{"formula": "TaCu2AgTe4", "sg": "#121", "case": "without spin polarization", "xc": "r2SCAN+rVV10", "formation energy [eV per atom]": -0.1}
{"formula": "Ca3La2Ge3O12", "sg": "Ia-3d", "xc": "r2SCAN", "formation energy [eV per atom]": -2.8}
{"formula": "Ru3La2Ge5", "sg": "#72", "xc": "r2SCAN", "formation energy [eV per atom]": -0.7}
{"formula": "NiAuBi2", "sg": "P-3m1", "xc": "r2SCAN+rVV10", "formation energy [eV per atom]": 0.0}